First-principles data

bare Cu(111), reaction Ru(chd)(CO)3 → RuC8H7O2* + H* + CO* (in which further bonds part too; Ru(chd)(CO)3 = tricarbonyl(1,3-cyclohexadiene)ruthenium), 0.88 nm² cell
functional: optB88-vdW//r²SCAN+rVV10
remark: not checked against measurements; other bonds change too
reaction energy from the separated reactants to the adsorbed products: -0.66 eV

In-Ga-Zn oxide (amorphous, 10:1:1 metal atomic ratio), In atom (with a share of the trapped electrons; neighbours O at 2.10, 2.19, 2.30, 2.37 and 2.59 Å; nearest metal In at 2.90 Å; 1.7 Å from the defect) at an O vacancy (charge 0; the missing O was bonded to 2 In and 1 Ga; nearest metals In at 1.7 Å, In at 1.8 Å, Ga at 2.2 Å, In at 3.6 Å and Zn at 3.8 Å)
functional: HSE06 ΔSCF on r²SCAN geometries
remark: not checked against measurements; a learned potential made the glass; it may ionize in a larger cell
In 3d core-level binding energy shift relative to the In average in the defect-free film: -0.72 eV

gas-phase reaction Zr(OtBu)4 + NH3 → Zr(NH2)(OtBu)3 + tBuOH
functional: ωB97M(2)//PBE0-D3(BJ)
remark: not checked against measurements
ΔH_rxn at 298 K: 86.3 kJ mol⁻¹

gas-phase dissociation SiMe2(nPr) → SiMe2 + nPr
functional: ωB97M-V//ωB97X-D3(BJ)
remark: not checked against measurements
D_0: 2.40 eV

bcc tungsten, substitutional Ni (Ni_W)
functional: r2SCAN meta-GGA
remark: the same calculation in PBEsol missed its lab check
triply degenerate eigenvalue of the elastic dipole tensor (> 0 for dilatation of the crystal): -8.0 eV

Zr5AgSb3 (P63/mcm), r2SCAN structure
functional: LAK
Sharvin conductance per unit area through the (0001) plane: 0.389 ×10¹⁵ S/m²
Sharvin conductance per unit area through the (10-10) plane: 0.213 ×10¹⁵ S/m²
Sharvin conductance per unit area through the (11-20) plane: 0.215 ×10¹⁵ S/m²
Sharvin conductance per unit area through the (10-11) plane: 0.345 ×10¹⁵ S/m²

free pair of neutral phosphorus and manganese atoms, most stable electronic state found, E = 0 for the dissociated atoms
functional: scalar-relativistic PBE0
remark: not checked against measurements
pair interaction energy at an interatomic distance of 0.5 Å: 772.6 eV
pair interaction energy at an interatomic distance of 0.6 Å: 451.8 eV
pair interaction energy at an interatomic distance of 0.7 Å: 276.5 eV
pair interaction energy at an interatomic distance of 0.8 Å: 165.8 eV
pair interaction energy at an interatomic distance of 0.9 Å: 99.06 eV
pair interaction energy at an interatomic distance of 1 Å: 60.84 eV

decomposition of adsorbed CH3CH(CH3)NCHCHNC(CH2)CH3 to adsorbed CH3CH(CH3)NCHCHN and adsorbed CH3CCH2 on Ni/Si-terminated NiSi(111)
functional: harmonic transition-state theory on rev-vdW-DF2
remark: this method missed its lab check on barriers
log10 of the rate constant of the forward reaction in s⁻¹ at 200 °C: 0.1
log10 of the rate constant of the forward reaction in s⁻¹ at 300 °C: 2.5
log10 of the rate constant of the forward reaction in s⁻¹ at 400 °C: 4.2
log10 of the reverse rate constant in s⁻¹ at 300 °C, per site at unit coverages: -1.4
log10 of the reaction probability per gas-surface collision at 300 °C: 0.0